Simulation summary

## MgO3Zn2 in P3m1, neutral Mg vacancy (V_{Mg}) (site 2 of 2), vs. pure elements, 36 atoms/cell
revPBE results
remark: doubtful: it includes the strain energy of another functional's geometry
formation energy: 8.4 eV

## CoRh in P63/mmc, (10-10) face, 4.5 Å thin film
DFT (PBEsol) results
mean distance to the nearest neighbour: 2.440 Å
distance between the film's outermost nuclei: 3.456 Å
shortest distance between two atoms: 2.362 Å

## AlIn3PAs2Sb in Pm
DFT (PBE) results
mean distance from In to its 4 nearest neighbours: 2.696 Å
mean distance from Al to its 4 nearest neighbours: 2.541 Å

## Hf3ZrO8 in Amm2, neutral O vacancy (site 2 of 6), 24-atom cell, from the pure elements
SevenNet-l3i5 (machine-learned potential) results
formation energy: 6.4 eV

## CCr2NNb2 in P4mm, W replacing Nb (W_{Nb}) (next to 4 C and 1 N), substituted fraction x = 1/8
SevenNet-0 (machine-learned potential) results
substitution energy: 1.3 eV

## thenardite (Na2SO4) in Fddd, (010) surface, 7.3 Å film
DFT-LDA results
ionization potential: 6.4 eV

## As2SSe2 in Cm, sheet, N = 2 layers
DFT-LDA results
remark: doubtful
electron affinity: 4.3 eV

## ilmenite-type MgO3Sn in R-3, Si replacing Sn (Si_{Sn}), substituted fraction x = 1/8
DFT (PBEsol) results
lattice constant a: 5.221 Å
lattice constant c: 14.05 Å
mean distance from the doped site to its 6 nearest neighbours: 1.845 Å
change in volume per atom: -2.562 %

## Ge2IrNi in Pmn21, (1 0 0) face, 3.6 Å thin film
DFT (PBEsol) results
work function: 4.7 eV

## ReO3-type MoO3 in Pm-3m, vanadium replacing Mo, substituted fraction x = 1/8
DFT (PBEsol) results
net spin moment of the cell: 0.103 μB
largest spin moment on one atom: 0.010 μB

## θ-Al2O3, (1 0 0) face, 11.5 Å thin film
DFT (PBE) results
remark: doubtful: it includes the strain energy of another functional's geometry
surface energy: 0.6 J/m²
experiment: Al2O3 (phase not stated): mean surface energy = 0.905 J/m² (face)

## Co6MoTa in P4/mmm, neutral Mo vacancy (V_{Mo}), 32 atoms per supercell
DFT (PBE) results
mean outward shift of the defect site's first shell of neighbours: -0.060 Å
largest shift of a host atom: 0.064 Å